DFT results

Crystal & System & Theory & Remark & Result \\
\hline
clean W(110) & reaction MoCl5 → MoCl4* + Cl* at a full inhibitor layer of (dimethylamino)dimethyl(3,3,3-trifluoropropyl)silane (bound by SiMe2(C2H4CF3)(NMe2) → SiC6H13NF3* + CH3*; 1.3 per nm²), less one molecule per cell,, 1.48 nm² cell & r²SCAN+rVV10 & not checked against measurements; other bonds change too & reaction energy (from the separated reactants to the adsorbed products) -8.33 eV \\
clean Cu(111) & reaction [C6H5FN]* + HfCl4 → Cl* + [C6H5FN]HfCl3 at a full inhibitor layer of FC6H4NH2 (bound by FC6H4NH2 → C6H5NF* + ½ H2; 5.4 per nm²), less one molecule per cell,, 1.48 nm² cell, gas at 10 Pa & transition-state theory on rev-vdW-DF2//r²SCAN+rVV10 & not checked against measurements; a lower path may exist; from a constrained structure, not a true saddle; the top may be a constrained point on the way into the layer; with estimated vibrations & Arrhenius activation energy of the reaction from the adsorbed state (250 °C) 1.58 eV; log10 of the rate constant of the reaction from the adsorbed state in s⁻¹ (250 °C) -1.8; log10 of the reaction probability per collision (250 °C) -15.8 \\
a-Si$_{3}$N$_{4}$ surface bearing 4.3 NH$_{2}$ groups and 4.3 NH groups per nm² & reaction Ru(tmm)(CO)3 → Ru(tmm)(CO)2* + CO (Ru(tmm)(CO)3 = tricarbonyl(trimethylenemethane)ruthenium) at a full inhibitor layer of 1,2-ethanedithiol (bound by ethanedithiol + NH2* → C2H5S2* + NH3; 3.4 per nm²), 1.16 nm² cell & optB88-vdW//r²SCAN+rVV10 & not checked against measurements; its edge-sharing tetrahedra may be unusually reactive; one patch of a glass that a learned potential made; the reference layer relaxed to a lower form; the slab has a lower form & transition-state energy (relative to the separated reactants) 1.60 eV; shift of the transition-state energy by the inhibitor (inhibited less uninhibited surface, each at its best site) 0.89 eV; reaction energy (from the separated reactants to the adsorbed products) 1.55 eV; reaction energy (from the separated reactants to the separated products) 1.54 eV \\
clean Ru(0001) & HfCl4 adsorbed on a full inhibitor layer of acetone (bound by acetone → C3H5O* + ½ H2; 4.4 per nm²), 1.57 nm² cell & rev-vdW-DF2//r²SCAN+rVV10 & not checked against measurements; it binds more strongly between the inhibitors; the inhibitors move aside, over an unknown barrier & molecular adsorption energy (negative if bound) -0.55 eV \\
amorphous MoO$_{3}$ with 4.1 × 10¹⁴ OH/cm² (model of Mo native oxide) & reaction Ru(EtCp)2 → C14H17Ru* + H* (by C-H scission; Ru(EtCp)2 = bis(ethylcyclopentadienyl)ruthenium) at a full inhibitor layer of ethanol (bound by EtOH + OH* → C2H5O* + H2O; 3.4 per nm²), less one molecule per cell,, 1.46 nm² cell, gas at 10 Pa & transition-state theory on rev-vdW-DF2//r²SCAN+rVV10 & not checked against measurements; from a constrained structure, not a true saddle; its electronic state is in doubt; one patch of a glass that a learned potential made; the adsorbed precursor is ionized, so this holds only at about one per cell; with estimated vibrations & Arrhenius activation energy of the reaction from the adsorbed state (250 °C) 1.23 eV; log10 of the rate constant of the reaction from the adsorbed state in s⁻¹ (250 °C) 1.8; log10 of the forward rate per site in s⁻¹, ignoring the reverse reaction (250 °C) -6.1 \\
hydrogen-passivated Si$_{0.5}$Ge$_{0.5}$(100)-(2×1) surface with a single H on every dimer atom & reaction Ge-H* + SiH3Cl → Ge-SiH3* + HCl, 1.22 nm² cell, gas at 10 Pa & transition-state theory on optB88-vdW//r²SCAN+rVV10 & r2SCAN+rVV10 missed its lab check on sticking probabilities; one random arrangement of the alloy; with estimated vibrations & log10 of the net rate per site in s⁻¹, ignoring competing reactions (150 °C) -13.2; log10 of the net rate per site in s⁻¹, ignoring competing reactions (250 °C) -10.4; log10 of the net rate per site in s⁻¹, ignoring competing reactions (350 °C) -8.4; log10 of the net rate per site in s⁻¹, ignoring competing reactions (450 °C) -6.9 \\
disordered RuO2 layer on Ru(0001), with 3.8 OH per nm² (a model of ruthenium's native oxide) & reaction O-H* + Mo(NtBu)2(NMe2)2 → O-Mo(NtBu)(NHtBu)(NMe2)2* (Mo(NtBu)2(NMe2)2 = bis(tert-butylimido)bis(dimethylamido)molybdenum), 1.57 nm² cell & RPBE//r²SCAN+rVV10 & r2SCAN+rVV10 missed its lab check on barriers; a structure isn't fully relaxed; its electronic state is in doubt; one patch of a glass that a learned potential made & transition-state energy (relative to the separated reactants) 0.87 eV \\
amorphous HfO$_{2}$ surface with an OH density of 6.7 nm⁻² & reaction MoCl5 → MoCl4* + Cl* at a full inhibitor layer of acetylacetone (enol) (bound by Hacac + OH* → C5H7O2* + H2O; 3.3 per nm²), less one molecule per cell,, 1.19 nm² cell, gas at 10 Pa & transition-state theory on r²SCAN+rVV10 & not checked against measurements; from a constrained structure, not a true saddle; one patch of a glass that a learned potential made; other bonds change too; the inhibitors move aside, over an unknown barrier; the product can fall back, so it assumes a further step that takes 1 s; the top may be a constrained point on the way into the layer; with estimated vibrations & log10 of the net rate per site in s⁻¹, ignoring competing reactions (250 °C) 3.0; log10 of the net rate per site in s⁻¹, ignoring competing reactions (400 °C) -0.5 \\